Simulation summary

[r2SCAN+U shifted to the HSE06 gap] Sr2V3O8 in C2/m: optical absorption edge at 1 μm⁻¹ (direct transitions only) = 2.88 eV, theoretical E_onset − Eg = 0.24 eV, optical absorption edge at 10 μm⁻¹ (direct transitions only) = 3.11 eV, α_dir(589 nm) = 0.00 per μm, ideal PCE at 0.5 μm absorber thickness (direct transitions only) = 5.7 %
[r2SCAN shifted to the HSE06 gap] Tl₂PbNpF₈ in I4̄m2: optical absorption edge at 1 μm⁻¹ (direct transitions only) = 3.56 eV, theoretical E_onset − Eg = 0.11 eV, optical absorption edge at 10 μm⁻¹ (direct transitions only) = 6.55 eV, α_dir(589 nm) = 0.00 per μm, ideal PCE at 0.5 μm absorber thickness (direct transitions only) = 0.6 %